non-SCC DFTB (tight binding) gives 4H-SiC (P63mc) (started as P63mc (form 1)) a total-energy difference E − E_R3m of 2.17 meV per atom.